[DFT-PBE] GaAl2PAs2 [P3m1], -1.5% uniaxial strain along [0001] (remark: doubtful): static εr = 12.3
[SevenNet-l3i5 (machine-learned potential)] KCoF3 [P4/mmm], -2% uniaxial strain along [100]: strain-induced change in total energy = 1.805 meV per atom, uniaxial stress (tension positive) = -2.161 GPa
[DFT-PBE] CdMnBi2 [No. 129]: DOS within ~0.2 eV of EF = 0.623 states/eV per atom, highest spin magnetic moment among all atomic sites = 3.704 Bohr magnetons
[HSE06@PBE] TlBr, atomically thin sheet, +1.6% equibiaxial in-plane strain: theoretical lowest direct bandgap = 3.871 eV
[PBEsol+D3(BJ)] BeHg2Zn2Te5 [No. 160]: formation energy from the elements = -0.16 eV atom⁻¹
[DFT-PBEsol] Sr3HfTi2O9 [No. 164], biaxial ε∥ = -1.5%, (0001) plane: theoretical E_gap = 2.20 eV
[MS2] BiTaSe4, sheet, -1% uniaxial strain in its plane, at right angles to a shortest lattice vector: work function Φ = 5.63 eV
[PET-OMat-S (machine-learned potential)] ZrTiInC [No. 187]: cell volume per atom = 16.9 Å3/atom
[SCAN] CoAg [No. 123] (remark: doubtful: it includes the strain energy of another functional's geometry): formation energy from the elements = 0.39 eV atom⁻¹
[PET-OMat-S (machine-learned potential)] Ru3RhN [No. 221] (remark: without LO-TO splitting): ω_max(Γ) = 357 1/cm
[DFT-PBE] Co3CdN [No. 221]: DOS within ~0.2 eV of EF = 0.890 states/eV per atom, spin polarization around the Fermi energy = -53.86 %, highest spin magnetic moment among all atomic sites = 1.088 Bohr magnetons, orientationally averaged unscreened plasma frequency = 3.472 eV, orientationally averaged ρλ figure of merit = 11.36 10⁻¹⁶ Ω m²
[PET-OMAD-S (machine-learned potential)] KYCu10 [No. 191]: Hill-averaged shear modulus GH = 42.25 GPa, Hill-averaged Young's modulus = 110.8 GPa, elastic modulus C11 = 142.6 GPa, elastic modulus C12 = 67.34 GPa, elastic modulus C13 = 72.04 GPa, elastic modulus C33 = 179.8 GPa